{"compound": "ruthenium", "space_group": "P6_3/mmc", "system": "Cu_Ru + H_i defect complex, cell with 96 lattice sites, defect–defect distance 1.89 Å, 4 bridging host atoms, H 5-fold coordinated to Ru", "method": "DFT (r2SCAN)", "relaxation volume change ΔV_rel on pairing [Å3]": -0.1, "largest shift in position of any host atom [angstrom]": 0.04, "partial charge on copper from Bader analysis [e]": 0.12, "minimum Cu-Ru distance [angstrom]": 2.61, "distance of the copper atom from its nominal lattice position [angstrom]": 0.05, "partial charge on hydrogen from Bader analysis [e]": -0.22}
{"compound": "copper", "space_group": "Fm-3m", "system": "Co_Cu + O_i defect complex, supercell of 108 sites, pair distance 4.04 Å, 1 shared host neighbour, O with 6 neighbouring Cu", "method": "DFT (r2SCAN)", "relaxation volume change ΔV_rel on pairing [Å3]": -0.2, "largest shift in position of any host atom [angstrom]": 0.18, "partial charge on cobalt from Bader analysis [e]": 0.20, "minimum Co-Cu distance [angstrom]": 2.44, "distance of the cobalt atom from its nominal lattice position [angstrom]": 0.04, "partial charge on oxygen from Bader analysis [e]": -1.14}
{"compound": "molybdenum", "space_group": "Im-3m", "system": "W_Mo + N_i defect complex, cell with 108 lattice sites, defect–defect distance 2.17 Å, 4 bridging host atoms, N 5-fold coordinated to Mo", "method": "DFT (r2SCAN)", "relaxation volume change ΔV_rel on pairing [Å3]": -0.1, "largest shift in position of any host atom [angstrom]": 0.36, "partial charge on tungsten from Bader analysis [e]": 0.09, "minimum W-Mo distance [angstrom]": 2.75, "distance of the tungsten atom from its nominal lattice position [angstrom]": 0.05, "partial charge on nitrogen from Bader analysis [e]": -1.53}